Simulation summary

compound, space group, theory, remark, result
Sc₂S₂Se, P-3m1, DFT (LDA), doubtful, electron band mass 1.33 m_e
wurtzstannite CZTS, -, DFT-PBEsol, doubtful: the gap is so narrow that the bands may be crossed or inverted, calculated bandgap energy 0.06 eV